non-crystalline InGaZnO4 formed by cooling at 270 kelvin per picosecond, O atom (bonded to 1 In, 1 Ga and 2 Zn; 3.94 Å from the defect) at interstitial H (charge +1; as a hydroxyl; nearest metals Zn at 2.3 Å, Zn at 2.4 Å, Ga at 2.5 Å, Ga at 2.8 Å and In at 3.2 Å); r2SCAN (remark: not checked against measurements; a learned potential made the glass; without the cell's charged background, about 0.2 eV higher per unit of positive charge; with the core hole its sign may differ); initial-state O 1s binding-energy shift (relative to its element's mean in the defect-free film) -0.10 eV; initial-state O 1s binding-energy shift (relative to the same atom without the defect) -0.13 eV